Task: estimate the r²SCAN result for tetragonal Ba₂Ti₂O₅(1 1 2) surface (P4/mmm).
Answer: surface formation energy 0.96 J/m^2

Q: What does r2SCAN+rVV10 give for tetragonal LaIr₂Ge₂(1 0 3) surface (P4/nmm)?
A: The work function Φ is 4.16 eV.

Task: estimate the r²SCAN result for Y17Zr6TiO36 (P1) (remark: the magnetic order is undecided).
Answer: largest site-resolved magnetic moment 1.24 Bohr magnetons, magnetisation μ0M 0.01 T and magnetic energy difference ΔE = E_other − EFM (lowest-energy other order) 0.0 meV per magnetic atom

Q: What does r2SCAN+rVV10 give for Sc2TiPt3 (Immm)?
A: The compression modulus is 161 GPa.

Task: estimate the r2SCAN+rVV10 result for rhombohedral Bi₃InS₆(0001) surface (R3m).
Answer: surface formation energy 0.14 J/m^2

Task: estimate the r2SCAN+rVV10 result for monoclinic Na₃Fe₄CrO₉ (C2/c).
Answer: net magnetic moment μ 0.00 μ_B/atom

Task: estimate the r²SCAN result for Rb4LaSb3O8 (P-3m1) (no spin).
Answer: density 4.78 g/cc and crystal binding energy relative to isolated atoms 4.32 eV/atom

Task: estimate the DD-r2SCANH result for C2H2N6 (P21/c).
Answer: energy by which the lowest direct gap exceeds the band gap with the DD-r2SCANH functional 0.00 eV

Q: What does PBE0 give for monoclinic Zr₈Ge₇OsO₃₂ (C2)?
A: The average volume per atom is 10.5 A^3/atom.

Task: estimate the r²SCAN result for Pb16CoAlO32 (P2) (no spin).
Answer: density 9.05 g/cc, crystal binding energy relative to isolated atoms 3.96 eV/atom and electronic DOS g(EF) 0.117 per eV per atom

Task: estimate the r2SCAN+rVV10 result for Ba2Ni2Ga (R-3m).
Answer: compression modulus 28 GPa

Q: What does r2SCAN+rVV10 give for monoclinic AgCd₂ScSe₂S₂ (Cm)?
A: The density is 4.79 g/cc, the energy above the convex hull of competing phases is 144 meV atom⁻¹ and the crystal binding energy relative to isolated atoms is 3.65 eV/atom.

Q: What does r²SCAN give for orthorhombic SrYPd₂ (Amm2)?
A: The compression modulus is 54 GPa.

Task: estimate the r2SCANh result for orthorhombic K₂CuSb (Cmcm).
Answer: calculated band gap 1.83 eV

Task: estimate the r2SCAN+rVV10 result for Ca6Zn2O (P21/c).
Answer: density 2.65 g/cc, energy above the convex hull of competing phases 65 meV atom⁻¹, crystal binding energy relative to isolated atoms 2.94 eV/atom and electronic DOS g(EF) 0.85 per eV per atom

Task: estimate the HSEsol result for 4H-silicon carbide.
Answer: heat of formation -0.31 eV/atom
In experiments on SiC (P63mc), the formation enthalpy is -66.6 kJ/mol (4H).

Q: What does r2SCAN+rVV10 give for orthorhombic Ta₃Al(1 1 0) surface (Cmcm)?
A: The work function Φ is 4.23 eV.

Q: What does RPBE give for cubic Pd₃S₄(3 1 1) surface (Fd3̄m)?
A: The work function Φ is 5.46 eV.

Task: estimate the r²SCAN result for the point defect Agᵢ in H-type lanthanum disilicate (P1̄).
Answer: binding energy (BE) of one additional Ag atom -4.22 eV, excess volume of the cell with one added Ag atom over the pristine cell 27.3 Å3 and difference in total cell magnetic moment (with minus without one interstitial Ag atom) 1 Bohr magnetons

Task: estimate the HSE result for tetragonal Mg₃Ta₂O₈ (I4₁/a).
Answer: heat of formation -2.88 eV/atom

Task: estimate the r2SCAN+rVV10 result for the (1 1 0) face of monoclinic mercurous azide (HgN₃) (P2₁/c).
Answer: surface formation energy 0.27 J/m^2

Q: What does r2SCAN+rVV10 give for monoclinic Cs₃Ag₂F₆ (C2/c)?
A: The heat of formation is -2.23 eV/atom.

Q: What does r²SCAN give for monoclinic Sr₂Ag₂Sn (C2/c)?
A: The modulus of rigidity (G) is 20 GPa and the modulus of elasticity is 53 GPa.

Q: What does r²SCAN give for orthorhombic GdCoGa₂ (Cmmm)?
A: The modulus of rigidity (G) is 48 GPa and the modulus of elasticity is 123 GPa.

Q: What does r²SCAN give for tetragonal ScMgAl₂(2 1 1) surface (P4/mmm)?
A: The surface formation energy is 1.43 J/m^2.

Q: What does r²SCAN give for orthorhombic Cu₂ZnSnSe₂S₂(1 0 0) surface (Fmm2)?
A: The surface formation energy is 0.44 J/m^2.

Q: What does r2SCAN+rVV10 give for Ti2Ta4Nb5 (P-1)?
A: The elongation of the Wulff polyhedron is 1.02, the equilibrium crystal shape (ECS) flatness is 1.01, the average surface energy of the equilibrium crystal shape is 2.609 J/m^2, the formation energy of a 5 nm nanoparticle is 0.387 eV/atom and the equilibrium morphology sphericity is 0.94.

Q: What does r²SCAN give for trigonal BTGS (Ba₃Ga₃TaSi₂O₁₄) (P321)?
A: The elongation of the Wulff polyhedron is 1.19, the equilibrium crystal shape (ECS) flatness is 1, the average surface energy of the equilibrium crystal shape is 1.11 J/m^2 and the formation energy of a 5 nm nanoparticle is -2.788 eV/atom.

Q: What does r²SCAN give for tetragonal Bi₁₅ScV₁₆O₆₄ (I4̄m2)?
A: The density is 6.13 g/cc, the energy above the convex hull of competing phases is 5 meV atom⁻¹ and the crystal binding energy relative to isolated atoms is 5.25 eV/atom.

Task: estimate the r2SCAN+rVV10 result for Ti6ON2 (P-31m).
Answer: density 5.02 g/cc, energy above the convex hull of competing phases 15 meV atom⁻¹, crystal binding energy relative to isolated atoms 6.33 eV/atom and electronic DOS g(EF) 0.68 per eV per atom

Q: What does r2SCAN+rVV10 give for the (111) surface of Heusler Au2ZrIn (Fm-3m)?
A: The work function Φ is 4.70 eV.

Task: estimate the r2SCAN+rVV10 result for trigonal MnCr₂O₈ (P3̄).
Answer: average volume per atom 12.9 A^3/atom